First-principles data

1. RhPd3In3Ga(201) slab in P4/nmm: r2SCAN surface energy 0.96 J/m2